## Sc3AlO6 (R-3, no. 148)
DFT-r2SCAN results
D_calc: 3.90 g/cm^3
energy relative to the most stable decomposition products: -1 meV/atom
E_coh: 6.99 eV per atom

## CsEr2Cu3Se5 (Cmcm)
DFT-HSE06 results
remark: 4f levels left out
calculated E_g (direct): 2.23 eV
calculated band gap in the presence of spin-orbit coupling: 2.06 eV

## LuBiO3 (10-10) (R3c, no. 161)
DFT-r2SCAN results
E_surf: 1.00 J/m²

## Cu2ZnGeTe2S2 (Pmn2_1, no. 31)
r2SCAN+rVV10 results
formation enthalpy: -0.35 eV per atom

## Ag2HgSnTeS3 (P1, no. 1)
HSEsol results
formation enthalpy: -0.28 eV per atom

## Pu6Tl2C (Fm-3m, no. 225)
DFT-r2SCAN results
G: 36 GPa
elastic modulus: 91 GPa

## Cu3TaTe3S (R3m)
HSEsol results
atomic volume: 24.6 Å³ per atom

## Mn2FeCr3O8 (01-15) (R-3m, no. 166)
r2SCAN+U results
remark: may be polar
E_surf: 1.69 J/m²

## TaNb4C4 (310) (I4/m, no. 87)
r2SCAN+rVV10 results
workfunction: 3.80 eV

## Ag2BiCuSe4 (I-4, no. 82)
r2SCAN, for the best-conducting or the mean polarisation results
remark: above a zero of ε1 at 1.28 eV that is too damped to count
energy ħω_pl of the lowest plasma resonance (highest-conductivity or mean polarisation): 14.78 eV

## Ag2In2SeS3 (C2, no. 5)
r2SCAN+rVV10 results
magnetization M: 0.00 μB/atom

## KAlSb4 (Pnma)
DFT-r2SCAN results
magnetization M: 0.00 μB/atom